InAl2CrS6 (space group C2/c) by r²SCAN => mass-specific isochoric heat capacity at 298 K 0.524 J/g·K
apatite-type Sr5(PO4)3F by r²SCAN => mass-specific isochoric heat capacity at 298 K 0.507 J/g·K